Simulation summary

Within DFT (PBE), tetragonal HfVRu₂ in P4/mmm (element: V) is found to have a principal component of the electric field gradient at the vanadium nucleus of -1.04 10²¹ V/m², a vanadium quadrupole asymmetry parameter of 0.00, a vanadium-51 quadrupolar coupling of 1.31 MHz and a frequency of the highest vanadium-51 nuclear quadrupole resonance (NQR) line of 0.28 MHz.